Simulation summary

ωB97X-D3(BJ) predicts that the GaHF2 + H2 → GaH2F + HF TS (protolysis, gas phase) (S = 0 pathway) has a Ga-F distance (breaking bond) of 1.98 Å, a Ga-F Mayer bond order (breaking bond) of 0.50, a H-H distance (breaking bond) of 1.05 Å, a H-H Mayer bond order (breaking bond) of 0.41, a Ga-H distance (forming bond) of 1.76 Å and a Ga-H Mayer bond order (forming bond) of 0.52.
ωB97X-D3(BJ) gives the gas-phase reaction of GaF3 with CH3C(O)OH to form Ga(CH3C(O)O)F2 by proton transfer and HF elimination a Ga-F distance (reacting bond in the first reactant) of 1.73 Å, a Ga-F Mayer bond order (reacting bond in the first reactant) of 1.06, a Hirshfeld charge on the Ga in the first reactant of 0.83 e, a H-O distance (reacting bond in the second reactant) of 0.97 Å and a H-O Mayer bond order (reacting bond in the second reactant) of 0.95.
ωB97X-D3(BJ) gives the reactant complex of the gas-phase ligand exchange GaF3 + Si(CH3)3(N(CH3)2) → Ga(N(CH3)2)F2 + SiF(CH3)3 (singlet) a Ga-F distance (bond that the reaction breaks) of 1.77 Å, a Ga-F Mayer bond order (bond that the reaction breaks) of 0.91, a Si-N distance (bond that the reaction breaks) of 1.83 Å, a Si-N Mayer bond order (bond that the reaction breaks) of 0.82, a Ga-N distance (bond that the reaction forms) of 2.01 Å and a Ga-N Mayer bond order (bond that the reaction forms) of 0.57.